Calculated properties

1. CaZnO₂ (space group P3₁21), (10-10)-oriented surface, t_film = 11.0 Å: HSE theoretical smallest direct gap 3.771 eV